First-principles data

GaAl2P3 (Imm2), (010) surface, 5.8 Å film
functional: PBEsol
average nearest-neighbor distance: 2.342 Å
film thickness (nucleus to nucleus): 4.266 Å
minimum interatomic distance: 2.324 Å

ZrSSe (P3m1), sheet, 1 layer
functional: rev-vdW-DF2
average nearest-neighbor distance: 2.607 Å
thickness t measured between outermost atomic centres: 3.036 Å
lattice parameter a: 3.717 Å

K₂MgCl₄ (I4/mmm), (100) face, 12.3 Å film
functional: PBEsol
average nearest-neighbor distance: 2.633 Å
film thickness (nucleus to nucleus): 10.37 Å
minimum interatomic distance: 2.410 Å

ordered Mg₀.₅Zn₀.₅O (Cm), (010) face, 8.3 Å film
functional: PBE
average nearest-neighbor distance: 1.941 Å
film thickness (nucleus to nucleus): 6.615 Å
minimum interatomic distance: 1.877 Å

CaZn₂Sb₂ (P3̄m1), (112̄0) face, 4.4 Å film
functional: PBEsol
average nearest-neighbor distance: 2.724 Å
film thickness (nucleus to nucleus): 2.788 Å
minimum interatomic distance: 2.628 Å

MnP-type chromium phosphide (Pnma), (001) face, 11.8 Å film
functional: PBEsol
remark: doubtful
average nearest-neighbor distance: 2.278 Å
film thickness (nucleus to nucleus): 10.88 Å
minimum interatomic distance: 2.255 Å

γ-copper(I) iodide, (110) face, 14.8 Å film
functional: r2SCAN
average nearest-neighbor distance: 2.567 Å
film thickness (nucleus to nucleus): 13.08 Å
minimum interatomic distance: 2.526 Å

SnPtS₄ (C2/m), 2D slab, 1 layer
functional: rev-vdW-DF2
average nearest-neighbor distance: 2.434 Å
thickness t measured between outermost atomic centres: 2.831 Å
lattice parameter a: 3.613 Å
lattice parameter b: 6.245 Å

cristobalite-type germanium dioxide (P4₁2₁2), (001) face, 18.0 Å film
functional: r2SCAN
average nearest-neighbor distance: 1.728 Å
film thickness (nucleus to nucleus): 17.04 Å
minimum interatomic distance: 1.623 Å

BaNCSCl (P2₁/m), (010) face, 4.6 Å film
functional: PBEsol
average nearest-neighbor distance: 1.939 Å
film thickness (nucleus to nucleus): 3.975 Å
minimum interatomic distance: 1.183 Å

MoIr (R3̄m), (101̄0) face, 5.5 Å film
functional: PBEsol
average nearest-neighbor distance: 2.642 Å
film thickness (nucleus to nucleus): 4.510 Å
minimum interatomic distance: 2.614 Å

yttrium tetraboride (P4/mbm), (100) face, 7.0 Å film
functional: LDA
average nearest-neighbor distance: 1.839 Å
film thickness (nucleus to nucleus): 5.998 Å
minimum interatomic distance: 1.602 Å